Simulation summary

When Cr2BeB3 [P63/mmc, #194] is calculated with DFT (r2SCAN), the magnetic moment is 0.00 Bohr magnetons per atom.
We ran DFT (r2SCAN) on La5NiPb3 [P63/mcm, #193] and found that its magnetic moment is 0.08 Bohr magnetons per atom.
When Bi2Th3O6Se3 [P-3m1] is calculated with DFT (r2SCAN), the magnetic moment is 0.00 Bohr magnetons per atom.
When Mg2TaN3 [C2/c, #15] is calculated with hybrid DFT (HSE06), the magnetic moment is 0.00 Bohr magnetons per atom.